First-principles data

| Compound | Case | Method | Remark | Result |
|---|---|---|---|---|
| amorphous SiO2 with 4.1 OH per nm² | reaction [C4H7O2]* + Ru(tmm)(CO)3 → [C4H7O2]Ru(tmm)(CO)2* + CO (Ru(tmm)(CO)3 = tricarbonyl(trimethylenemethane)ruthenium) at a full inhibitor layer of butanoic acid (bound by nPrCOOH + OH* → C4H7O2* + H2O; 3.4 per nm²), 1.45 nm² cell, gas at 10 Pa | transition-state theory on HSE06-D3(BJ)//r2SCAN+rVV10 | not checked against measurements; an unconfirmed saddle; one patch of a glass that a learned potential made; the slab has a lower form; with estimated vibrations | log10 of the rate constant of the reaction from the adsorbed state in s⁻¹ (250 °C) -6.9 |
| clean W(110) | reaction PhCOOH → C7H5O2* + H* (by C-H scission; PhCOOH = benzoic acid), supercell area 1.13 nm², p_gas = 10 Pa | transition-state theory on optB88-vdW//r2SCAN+rVV10 | r2SCAN+rVV10 missed its lab check on sticking probabilities; with estimated vibrations | log10 of the rate constant of the reaction from the adsorbed state in s⁻¹ (250 °C) 5.1 |
| bare Ru(0001) | reaction MoOF4 → MoF4* + O*, 1.01 nm² cell, gas at 10 Pa | transition-state theory on rev-vdW-DF2//r2SCAN+rVV10 | this method missed its lab check on sticking probabilities; a lower path may exist; a structure isn't fully relaxed; an unconfirmed saddle; the adsorbed molecule has a nearly broken bond; with estimated vibrations | log10 of the rate constant of the reaction from the adsorbed state in s⁻¹ (250 °C) 9.3 |
| amorphous HfO2 surface bearing 6.7 OH groups per nm² | reaction O-[C5H13O2Si]* + Hf(NMe2)4 → O-Hf(NMe2)3* + [C5H13O2Si]NMe2* (Hf(NMe2)4 = tetrakis(dimethylamido)hafnium) at a full inhibitor layer of trimethoxy(propyl)silane (bound by Si(nPr)(OMe)3 + H* → SiC5H13O2* + CH4O; 2.5 per nm²), less one molecule per cell,, supercell area 1.19 nm², p_gas = 10 Pa | transition-state theory on HSE06-D3(BJ)//r2SCAN+rVV10 | not checked against measurements; from a constrained structure, not a true saddle; one patch of a glass that a learned potential made; the true top may be higher; with estimated vibrations | log10 of the rate constant of the reaction from the adsorbed state in s⁻¹ (250 °C) -8.6 |
| amorphous Al2O3 surface bearing 7.2 OH groups per nm² | reaction O-H* + Mo(NtBu)2(NMe2)2 → O-Mo(NtBu)2(NMe2)* + HNMe2 (Mo(NtBu)2(NMe2)2 = bis(tert-butylimido)bis(dimethylamido)molybdenum) at a full inhibitor layer of ethanol (bound by EtOH + OH* → C2H5O* + H2O; 5.4 per nm²), supercell area 1.11 nm², p_gas = 10 Pa | transition-state theory on HSE06-D3(BJ)//r2SCAN+rVV10 | not checked against measurements; a surface atom is drawn up, over an unknown barrier; an unconfirmed saddle; crowded by its periodic images; one patch of a glass that a learned potential made; the slab has a lower form; with estimated vibrations | log10 of the rate constant of the reaction from the adsorbed state in s⁻¹ (250 °C) -17.5 |
| non-crystalline Si3N4 with 4.3 surface NH2 and 4.3 surface NH per square nanometer | reaction Mo(CO)6 → MoC6O6(NH2)* (in which the surface's Si-N bond parts, with what it took from the surface in brackets) at a full inhibitor layer of butanal (bound by butanal → C4H8O*; 0.9 per nm²), supercell area 1.16 nm², p_gas = 10 Pa | transition-state theory on rev-vdW-DF2//r2SCAN+rVV10 | not checked against measurements; from a constrained structure, not a true saddle; its edge-sharing tetrahedra may be unusually reactive; one patch of a glass that a learned potential made; the slab has a lower form; with estimated vibrations | log10 of the rate constant of the reaction from the adsorbed state in s⁻¹ (250 °C) -0.7 |
| bare Mo(110) | reaction MoOCl4 → MoOCl4* (between the inhibitors) at a full inhibitor layer of butanethiol (bound by BuSH → C4H9S* + ½ H2; 5.9 per nm²), 1.54 nm² cell, gas at 10 Pa | transition-state theory on optB88-vdW//r2SCAN+rVV10 | not checked against measurements; each molecule is taken to wait as the bound ion; from a constrained structure, not a true saddle; the adsorbed precursor is ionized, so this holds only at about one per cell; the inhibitors move aside, over an unknown barrier; the top may be a constrained point on the way into the layer; with estimated vibrations | log10 of the rate constant of the reaction from the adsorbed state in s⁻¹ (400 °C) -6.0 |
| clean Cu(111) | reaction HfCp(NMe2)3 → Hf(C5H5)(NMe2)2* + NMe2* (HfCp(NMe2)3 = (cyclopentadienyl)tris(dimethylamido)hafnium) at a full inhibitor layer of butyl(dimethylamino)dimethylsilane (bound by SiMe2(nBu)(NMe2) → SiC8H20N* + ½ H2; 1.3 per nm²), supercell area 1.48 nm², p_gas = 10 Pa | transition-state theory on rev-vdW-DF2//r2SCAN+rVV10 | not checked against measurements; the inhibitors move aside, over an unknown barrier; with estimated vibrations | log10 of the rate constant of the reaction from the adsorbed state in s⁻¹ (250 °C) -7.2 |